Simulation summary

Calculations on BaSrZnMoO6 (F-43m) with DFT-HSE06 yield a formation energy of -2.37 eV atom⁻¹.
Calculations on Co4HfNbSi4 (Cmmm) with DFT-HSE06 yield a formation energy of -0.51 eV atom⁻¹.